| compound | symmetry | system | functional | remark | result |
|---|---|---|---|---|---|
| La2Pd2Ge | Immm | - | PBEsol | - | average volume per atom 21.9 Å^3/atom |
| Ag3BiTe4 | C2/m | - | TM | doubtful: it includes the strain energy of another functional's geometry | heat of formation -0.03 eV per atom |
| Ca2SnSe3 | P-3m1 | - | MVS | - | hole effective mass (harmonic mean over directions) 0.450 m0 |
| CV2 | P-3m1 | - | r2SCAN | doubtful | ⟨v_F⟩ 2.316 10⁵ m/s |
| NbNiPt | C2/c | +3% biaxial strain in the (001) plane | PET-MAD-S 1.6 (machine-learned potential) | without LO-TO splitting | highest optical phonon frequency at Γ 278 cm^-1 |
| dihafnium silicide | I4/mcm | - | LDA | - | density of states within about 0.2 eV of the Fermi energy 0.417 states/eV per atom |
| Pb3CdSeTe3 | Amm2 | - | BLYP | doubtful: it relaxed to a cell whose proportions differ from the given one's by over 8% | heat of formation -0.49 eV per atom |
| ordered CaMg2Te1.5S1.5 | C2/m | - | r2SCAN | - | theoretical VBM–CBM gap 1.94 eV |